First-principles data

Calculations on Ga on Al's site next to Mg on Al's site in α-Al2O3 (space group R-3c) (charge +2, spin 3/2, about C1 symmetry) with HSE06 yield a total aluminum spin population of -0.06 electrons, a total gallium spin population of 0.00 electrons, a total magnesium spin population of 0.00 electrons and a total oxygen spin population of 3.06 electrons.

Calculations on Sc on Al's site next to Y on Al's site in wurtzite AlN (space group P63mc) (charge -1, spin 1/2, about C1 symmetry) with r2SCAN on HSE06 geometries yield a total aluminum spin population of 0.20 electrons, a total nitrogen spin population of 0.25 electrons, a total scandium spin population of 0.33 electrons and a total yttrium spin population of 0.21 electrons.